tetragonal Mn3Si4(101) surface [No. 139], 8.5 Å film by r2SCAN → vacuum work function 4.69 eV
Ti4Fe2As3, (010) film, about 11 Å thick ({10-10} on the underlying hexagonal axes), with Zr for the outermost Ti by r2SCAN → vacuum work function 3.56 eV
La2AuGe, slab model of the (110) surface, about 10 Å thick (on the ordered crystal's own axes), with Lu for the outermost La by HSE06 → vacuum work function 3.67 eV
hexagonal ZrNi2Sn(10-10) surface [No. 194], 3.7 Å film by HSEsol (remark: doubtful) → vacuum work function 3.62 eV
ScZrBi [P4/nmm], (001) surface, 7.9 Å film by r2SCAN → vacuum work function 2.81 eV
Sr3Ca4, slab model of the (101) surface, about 9 Å thick ({710} on the underlying cubic axes), with Y for the outermost Ca by HSE06 (remark: doubtful: this k-mesh is coarse for a metal) → vacuum work function 2.75 eV
tetragonal Sc2PdSi2(100) surface [No. 127], 9.5 Å film by HSE06 → vacuum work function 3.65 eV
rhombohedral MnS2 [No. 166], 2D slab, 3 layers by rev-vdW-DF2 → vacuum work function 5.93 eV
Ir4Co [I4/m], (110) surface, 12.6 Å film by PBEsol → vacuum work function 5.23 eV
LaVN2 [P3121], (10-10) surface, 6.4 Å film by HSE06 (remark: doubtful) → vacuum work function 3.02 eV
orthorhombic Mg2Pd5Al(100) surface [No. 55], 13.5 Å film by HISS → vacuum work function 4.06 eV
trigonal Fe7Co2(10-10) surface [No. 164], 13.7 Å film by optPBE-vdW → vacuum work function 4.51 eV
Sc2HfGa, slab model of the (110) surface, about 9 Å thick (on the ordered crystal's own axes), with Al for the outermost Ga by vdW-DF3-opt2 → vacuum work function 3.99 eV
orthorhombic NbW(010) surface [No. 65], 11.3 Å film by r2SCAN → vacuum work function 4.67 eV
VWRu, slab model of the (100) surface, about 8 Å thick, with Os for the outermost Ru by rev-vdW-DF2 → vacuum work function 4.36 eV
orthorhombic NbCoP(010) surface [No. 62], 5.4 Å film by r2SCAN+rVV10 → vacuum work function 4.50 eV
Pt3Ag2, (0001) film, about 12 Å thick by PBEsol+SOC → vacuum work function 5.92 eV
orthorhombic TaNb11(001) surface [No. 71], 4.9 Å film by r2SCAN → vacuum work function 3.53 eV
orthorhombic Sr3As2(100) surface [No. 71], 6.8 Å film by r2SCAN → vacuum work function 2.97 eV
orthorhombic CaGaAl2(001) surface [No. 62], 5.6 Å film by TM (remark: doubtful) → vacuum work function 3.77 eV
CuP4, slab model of the (010) surface, about 7 Å thick, with As for the outermost P by BEEF-vdW → vacuum work function 4.92 eV
NbW2Mo [Fm-3m], (110) surface, 9.0 Å film by r2SCAN → vacuum work function 4.63 eV
monoclinic SrCu2In5(010) surface [No. 12], 7.8 Å film by HSE06 → vacuum work function 3.99 eV
monoclinic Sc6Ge2PTe3(010) surface [No. 12], 11.8 Å film by HSE06 → vacuum work function 3.91 eV